First-principles data

Compound; Symmetry; Method; Spin-orbit-corrected cohesive energy E_coh [eV atom⁻¹]
La2WO6; P212121, no. 19; DFT (r2SCAN); 6.85